Q: What does GGA-PBE give for Zr₅CuPb₃ (P6₃/mcm, No. 193) ((0001) in-plane biaxial strain of +0.5%)?
A: The lattice parameter a is 8.828 angstrom, the cell parameter along the c axis is 5.939 angstrom, the ρ is 9.455 g/cm³, the mean nearest-neighbour distance is 2.871 angstrom, the shortest Cu–neighbor distance in the first coordination shell is 2.718 angstrom and the longest Cu bond length in the first coordination shell is 2.970 angstrom.

Task: estimate the GGA-PBE result for Ga₄Al₂P₃As₃ (Cm, No. 8) (+1% uniaxial strain parallel to [010]).
Answer: lattice parameter a 14.72 angstrom, unit-cell edge length b 4.008 angstrom, cell parameter along the c axis 9.451 angstrom, ρ 4.030 g/cm³, mean nearest-neighbour distance 2.413 angstrom and shortest Ga–neighbor distance in the first coordination shell 2.392 angstrom

Task: estimate the PBE+U result for Na₂Fe₂Nb₄O₁₃ (C2/m, No. 12).
Answer: lattice parameter a 16.07 angstrom, unit-cell edge length b 3.889 angstrom, cell parameter along the c axis 9.700 angstrom and ∠(a, c) of the conventional cell 99.40 deg

Task: estimate the GGA-PBEsol result for LaY₃O₆ (R3, No. 146) (ordered R3 structure with 50% unlike-atom pairs).
Answer: lattice parameter a 5.861 angstrom, cell parameter along the c axis 15.03 angstrom, ρ 5.590 g/cm³ and mean nearest-neighbour distance 2.239 angstrom

Q: What does GGA-PBEsol give for IrCo₂Al (Immm, No. 71)?
A: The lattice parameter a is 2.832 angstrom, the unit-cell edge length b is 4.096 angstrom, the cell parameter along the c axis is 8.331 angstrom, the ρ is 11.58 g/cm³, the mean nearest-neighbour distance is 2.468 angstrom and the shortest Al–neighbor distance in the first coordination shell is 2.461 angstrom.

Q: What does GGA-PBEsol give for C₅Si₇ (P3m1, No. 156) (P = 3 GPa)?
A: The lattice parameter a is 3.109 angstrom, the cell parameter along the c axis is 16.51 angstrom, the ρ is 3.084 g/cm³, the mean nearest-neighbour distance is 1.845 angstrom, the shortest Si–neighbor distance in the first coordination shell is 1.874 angstrom and the longest Si bond length in the first coordination shell is 1.916 angstrom.

Q: What does GGA-PBE give for Na₂TaNbO₆ (P4/mmm, No. 123) ((001) in-plane biaxial strain of -3%)?
A: The lattice parameter a is 3.856 angstrom, the cell parameter along the c axis is 8.037 angstrom, the ρ is 5.778 g/cm³, the mean nearest-neighbour distance is 2.103 angstrom, the shortest Ta–neighbor distance in the first coordination shell is 1.928 angstrom and the longest Ta bond length in the first coordination shell is 2.015 angstrom.

In the lab, SiC (phase not stated) shows a density of 3.21 g/cm³ (pore-free).
Task: estimate the GGA-PBE result for SiC (silicon carbide) (P3m1, No. 156).
Answer: lattice parameter a 3.099 angstrom, cell parameter along the c axis 12.68 angstrom, ρ 3.156 g/cm³, mean nearest-neighbour distance 1.898 angstrom and shortest Si–X distance (X any atom) 1.897 angstrom

Q: What does GGA-PBEsol give for ZrHfMo4N6 (P-3m1) (-1% uniaxial strain along [0001])?
A: The lattice parameter a is 2.901 angstrom, the cell parameter along the c axis is 17.06 angstrom, the ρ is 9.848 g/cm³, the mean nearest-neighbour distance is 2.178 angstrom, the shortest Hf–neighbor distance in the first coordination shell is 2.235 angstrom and the longest Hf bond length in the first coordination shell is 2.235 angstrom.

Task: estimate the GGA-PBE result for NbVN₂ (Pmma, No. 51) ((010) in-plane biaxial strain of +1%).
Answer: lattice parameter a 5.432 angstrom, unit-cell edge length b 2.883 angstrom, cell parameter along the c axis 5.056 angstrom, ρ 7.209 g/cm³, mean nearest-neighbour distance 2.150 angstrom and shortest N–neighbor distance in the first coordination shell 2.146 angstrom

Q: What does PBE+D3(BJ) give for SnZnO₂ (P4mm, No. 99)?
A: The lattice parameter a is 3.880 angstrom, the cell parameter along the c axis is 4.468 angstrom, the ρ is 5.335 g/cm³ and the mean nearest-neighbour distance is 2.071 angstrom.

Task: estimate the GGA-PBE result for NiPt3Si4 (Pm) (-1.2% biaxial strain in the (001) plane).
Answer: lattice parameter a 5.437 angstrom, unit-cell edge length b 3.528 angstrom, cell parameter along the c axis 6.017 angstrom, ρ 10.88 g/cm³, mean nearest-neighbour distance 2.388 angstrom and shortest Ni–neighbor distance in the first coordination shell 2.360 angstrom

Measurements on Ag2O (anti-CdI2 type, P-3m1) find a = 3.072, c = 4.941 Å (high-temperature/high-pressure form). Measurements on unstrained Ag2O (cubic, Pn-3m) find a density of 7.14 g/cm³ (289.65 K).
Task: estimate the r²SCAN result for anti-CdI2-type silver oxide ((0001) in-plane biaxial strain of +4.5%).
Answer: lattice parameter a 3.321 angstrom, cell parameter along the c axis 4.610 angstrom, ρ 8.740 g/cm³, mean nearest-neighbour distance 2.328 angstrom, shortest Ag–neighbor distance in the first coordination shell 2.328 angstrom and longest Ag bond length in the first coordination shell 2.328 angstrom

Q: What does PBE+U give for Eu3Ni7B2 (P-6m2)?
A: The lattice parameter a is 5.288 angstrom and the cell parameter along the c axis is 7.284 angstrom.

Task: estimate the GGA-PBEsol result for an atomically thin sheet of MgFeClBr₃.
Answer: lattice parameter a 3.673 angstrom, unit-cell edge length b 6.431 angstrom, mean nearest-neighbour distance 2.536 angstrom, thickness excluding van der Waals radii 3.012 angstrom, shortest Fe–neighbor distance in the first coordination shell 2.481 angstrom and longest Fe bond length in the first coordination shell 2.594 angstrom

Q: What does rev-vdW-DF2 give for WTiMo₂Te₈ (Cm, No. 8)?
A: The lattice parameter a is 28.34 angstrom, the unit-cell edge length b is 3.569 angstrom, the cell parameter along the c axis is 6.215 angstrom, the ρ is 7.823 g/cm³, the mean nearest-neighbour distance is 2.738 angstrom and the ∠(a, c) of the conventional cell is 102.7 deg.